DFT results

lutetium magnesium zirconium sulfide (Lu2MgZrS6) [#12] was studied in r²SCAN, where its net magnetic moment μ equals 0.0 μB/atom.

Na3Sb3O6(AsO4)2 [#14] was studied in r²SCAN, where its net magnetic moment μ equals 0.0 μB/atom.

Within r²SCAN, La3Sb2Se3 [#139] is found to have a net magnetic moment μ of 0.0 μB/atom.

Within r2SCAN+rVV10, calcium lead sulfide (Ca4PbS5) [#87] is found to have a net magnetic moment μ of 0.0 μB/atom.